First-principles data

* CaGeBr4 (space group R-3m): HSE06+D3 formation energy per atom -1.4 eV/atom
* orthorhombic Lu3SbO7 (space group #63): r2SCAN formation energy per atom -3.2 eV/atom
* tetragonal hafnium silicide (Hf3Si2) (space group #127): r2SCAN+rVV10 formation energy per atom -0.9 eV/atom
* monoclinic mercury cadmium telluride (Hg2CdTe3) (space group #9): r2SCAN formation energy per atom -0.3 eV/atom
* orthorhombic strontium magnesium silicide (SrMgSi2) (space group #62): r2SCAN formation energy per atom -0.4 eV/atom
* hexagonal samarium platinum phosphide (SmPtP) (space group #187): r2SCAN formation energy per atom -1.5 eV/atom
* triclinic yttrium tungsten rhenium oxide (Y16W7ReO48) (space group #1): r2SCAN formation energy per atom -3.3 eV/atom
* cubic calcium platinum antimonide (CaPtSb) (space group #216): r2SCAN+rVV10 formation energy per atom -0.9 eV/atom
* Sc2Pt (space group Pnma): r2SCAN formation energy per atom -1.1 eV/atom
* cubic scandium gallium oxide (Sc6Ga2O) (space group #225): r2SCAN+rVV10 formation energy per atom -1.1 eV/atom
* orthorhombic MnOs intermetallic (space group #51): r2SCAN formation energy per atom -0.1 eV/atom
* rhombohedral CdCN2 (cadmium cyanamide) (space group #166): PBEsol formation energy per atom 0.1 eV/atom
* hexagonal yttrium niobium nitride (YNbN2) (space group #194): r2SCANh formation energy per atom -1.7 eV/atom
* TmPt2Si (space group Pnma): r2SCAN formation energy per atom -1.3 eV/atom
* orthorhombic Sc3BO6 (space group #62): r2SCAN formation energy per atom -3.5 eV/atom
* rhombohedral Nb4Rh intermetallic (space group #166): r2SCAN formation energy per atom -0.2 eV/atom
* trigonal HgSb4Te7 (space group #164): HSE06+D3 formation energy per atom -0.1 eV/atom
* trigonal nickel tantalum oxide (Ni4Ta2O9) (space group #165): r2SCAN+U formation energy per atom -2.2 eV/atom
* Ba3Ir2O9 (space group R-3m): r2SCAN formation energy per atom -1.9 eV/atom
* Ti2Ni3Cu3 (space group R32): revTPSS formation energy per atom -0.3 eV/atom
* monoclinic Cu16Zn8Sn7NbS32 (space group #8): r2SCANh formation energy per atom -0.6 eV/atom
* cubic silver tantalum sulfide (Ag3TaS4) (space group #215): r2SCAN+rVV10 formation energy per atom -0.5 eV/atom
* monoclinic Ag2GeTeS2 (space group #9): r2SCAN formation energy per atom -0.2 eV/atom
* orthorhombic Hf10Ti20N39F (space group #38), spin polarisation off: r2SCAN formation energy per atom -1.8 eV/atom